ordered chalcopyrite ZnSnP2 | the relaxation of a second structure type (r²SCAN) | DFT-calculated bandgap of the α-NaFeO2-type phase 0.00 eV
TaNbTe4 [P1] | r²SCAN+rVV10 | K_0 41 GPa
Ruddlesden-Popper Sr2TiO4 [I4/mmm] | r²SCAN0 | magnetization M 0.00 μ_B/atom
CaNiGa2(130) slab [Cmcm], nonmagnetic calculation | DFT (r2SCAN) | surface energy γ 1.05 J m-2
Ta5Mn3 [P4/mmm] | DFT (r2SCAN) | heat of formation -0.09 eV per atom
Y2Ir2Ge(112) slab [Immm] | DFT (r2SCAN) | surface energy γ 1.26 J m-2
LaAsS3 [Pna21] | hybrid DFT (HSE06) | computed band gap 1.79 eV
YMoO3 [Pnma] | DFT (r2SCAN) | crystallographic density D_x 6.37 g/cm³ | formation energy ΔE_cp relative to the most competing phases 148 meV atom⁻¹ | cohesive energy of the solid 6.46 eV per atom
CON6 [Pnma] | r²SCAN+rVV10 | K_0 12 GPa
RbBaMnO4 [Pnma] | r²SCAN+U (remark: the magnetic order is undecided) | magnetization M 0.29 μ_B/atom
Ti5Sb [Cmmm] | DFT (r2SCAN) | cell volume per atom 17.8 Å³/atom
Mg2Rh3Si [Cmmm] | DFT (r2SCAN) | cell volume per atom 13.8 Å³/atom